## amorphous In-Ga-Zn oxide (In:Ga:Zn = 3:1:2), Zn atom (bonded to 4 O at 1.89 to 2.06 Å), defect-free, quenched sample 6
r2SCAN with semicore states results
remark: such values missed their lab check; a learned potential made the glass; the sign means little, as η is near 1
quadrupole coupling C_Q of ⁶⁷Zn: 20.1 MHz

## vapor-phase ligand metathesis of BCl$_{3}$ with AlI$_{3}$ giving BCl$_{2}$I and AlClI$_{2}$
transition-state theory with Eckart tunneling on PBE0-D3(BJ)//ωB97X-D3(BJ) results
remark: not checked against measurements; overstated, as the saddle lies below the reactants
log10 of the rate constant in cm³ molecule⁻¹ s⁻¹ (100 °C, high-pressure limit): -13.5
log10 of the rate constant in cm³ molecule⁻¹ s⁻¹ (200 °C, high-pressure limit): -13.7
log10 of the rate constant in cm³ molecule⁻¹ s⁻¹ (300 °C, high-pressure limit): -13.9
log10 of the rate constant in cm³ molecule⁻¹ s⁻¹ (400 °C, high-pressure limit): -14.0

## gaseous In(NMe2)3⁻, doublet, anion of: tris(dimethylamido)indium
ωB97X-D3(BJ) results
In-N distance (center to ligand): 2.128 Å
N-In-N angle: 105 degrees

## amorphous Al$_{2}$O$_{3}$ surface with an OH density of 7.2 nm⁻², Mo(CO)6 adsorbed on a full inhibitor layer of ethanethiol (bound by EtSH + OH* → C2H5S* + H2O; 4.5 per nm²), less one molecule per cell,, 1.11 nm² surface unit cell, gas-phase pressure of 10 Pa
transition-state theory on r2SCAN+rVV10 results
remark: not checked against measurements; one patch of a glass that a learned potential made; the slab has a lower form; with estimated vibrations
log10 of the equilibrium fractional coverage by the intact molecule, ignoring reactions (250 °C): -6.7